Simulation summary

| crystal | space group | system | functional | remark | enthalpy of formation [eV per atom] |
|---|---|---|---|---|---|
| Ti₃V₃MoFe | R3̄ | 2/2 superlattice | LDA | doubtful: it includes the strain energy of another functional's geometry | -0.03 |
| Hf₂TiN | Cmmm | - | LDA | - | -1.00 |
| Au₂In₂Bi | P3m1 | - | r2SCAN | - | -0.04 |
| IrRuO₄ | P2₁ | 2/2 superlattice | optB88-vdW | doubtful: it includes the strain energy of another functional's geometry | -1.21 |